{"compound": "Cs3Au2I", "space_group": "C2/c", "method": "PBE0", "computed band gap [eV]": 4.05}